[WC] cubic Li-Ta-Os-Pb compound LiTaOsPb [F-43m]: computed smallest direct gap = 1.397 eV
[HSE06] triclinic AlPS3Se [P1]: computed smallest direct gap = 3.235 eV